CuInSiS4 (space group I-4) by optB88-vdW => Hill shear modulus 20.07 GPa, isotropic Young's modulus in the Voigt–Reuss–Hill (VRH) scheme 52.31 GPa, elastic modulus C11 63.64 GPa, elastic modulus C12 25.62 GPa, elastic modulus C13 39.64 GPa
Zn2RhCa (space group R3m) by PET-MAD-S 1.6 (machine-learned potential) => bulk modulus B0 64 GPa
Sr4ZnS5 (space group I4/mmm) by r2SCAN+D4 => calculated Eg^dir 2.181 eV
molybdenum trisulphide (space group P63) by HSE06 => calculated Eg 0.9 eV
MgCuO2 (space group Cmme), -3% uniaxial strain along [010] by r²SCAN (remark: without LO-TO splitting) => highest optical phonon frequency at Γ 615 cm-1
PdPtYLa (space group F-43m) by r²SCAN => crystal density 9.568 g/cc, nearest-neighbor distance averaged over all atoms 3.101 Å, a 7.162 Å, ⟨dNN⟩ (Pt site, 8-fold coordination) 3.101 Å
cubic ReO3 (space group Pm-3m), at 3 GPa by r²SCAN => softest optical mode frequency at q = 0 (negative if unstable) 368.1 cm-1
Hf3MgN4 (space group Pm-3m) by PBEsol => isotropic Poisson ratio (VRH) 0.209, longitudinal sound velocity vl (polycrystalline) 6.651 km/s, transverse elastic wave velocity in the polycrystal 4.034 km/s, Debye temperature ΘD from the average sound velocity 594.2 K
ZnCN2 (space group R-3m) by HISS => calculated Eg^dir 5.445 eV
Cu3RuLa2 (space group R-3m) by SevenNet-0 (machine-learned potential) => bulk modulus B0 97 GPa
NiCo2Ge2 (space group R3m), -0.8% uniaxial strain parallel to [11-20] by HSE06 => average volume per atom 12 Å^3/atom
Mg2Na2SbAs (space group P4/nmm), superlattice, 2/2 stacking by PBEsol => CBM effective mass 0.12 m_0